Calculated properties

strontium gold antimonide Sr2Au2Sb (P4/mbm, no. 127) by r2SCAN → heat of formation -0.84 eV/atom
ordered BaSr0.75Ca0.25Bi (I-42m, no. 121) by PET-OMat-S (machine-learned potential) → heat of formation -0.72 eV/atom
tantalum niobium carbide Ta4NbC4 (I4/m, no. 87) by r2SCAN+SOC → heat of formation -0.75 eV/atom
barium tin phosphide Ba4SnP (P4/mmm, no. 123) by r2SCAN → heat of formation -0.86 eV/atom
palladium germanide Pd4Ge (Cmmm, no. 65) by rev-vdW-DF2 (remark: doubtful: it includes the strain energy of another functional's geometry) → heat of formation -0.26 eV/atom
Mn3Fe6Co2Ni4 intermetallic (P-1, no. 2) by PET-OMat-S (machine-learned potential) → heat of formation 0.03 eV/atom
Zr2Ru2Ir3Rh intermetallic (Fmmm, no. 69) by MACE-MPA-0 (machine-learned potential) → heat of formation -0.53 eV/atom
MoRu6Al5 intermetallic (Immm, no. 71) by PET-OMAD-S (machine-learned potential) → heat of formation -0.59 eV/atom
LaCu4In intermetallic (F-43m, no. 216) by vdW-DF-cx (remark: doubtful: it includes the strain energy of another functional's geometry) → heat of formation -0.23 eV/atom
TaIrCu2Ni2 intermetallic (Imm2, no. 44) by LDA (remark: doubtful: it includes the strain energy of another functional's geometry) → heat of formation -0.22 eV/atom
thallium indium gallium carbide Tl3In3Ga2C6 (Pm, no. 6) by r2SCAN → heat of formation 1.07 eV/atom
lead cadmium selenide PbCd3Se4 (Cm, no. 8) by PBEsol → heat of formation -0.48 eV/atom
LiCdInTeSe2 (P1) by MACE-MPA-0 (machine-learned potential) → heat of formation -0.73 eV/atom
Co3Ga4 intermetallic (R-3m, no. 166) by r2SCAN → heat of formation -0.17 eV/atom
hafnium platinum silicide Hf2PtSi3 (Fmmm, no. 69) by WC (remark: doubtful: it includes the strain energy of another functional's geometry) → heat of formation -0.72 eV/atom
ordered CoGa0.2Al0.8 (P4/mmm, no. 123) by SevenNet-l3i5 (machine-learned potential) → heat of formation -0.58 eV/atom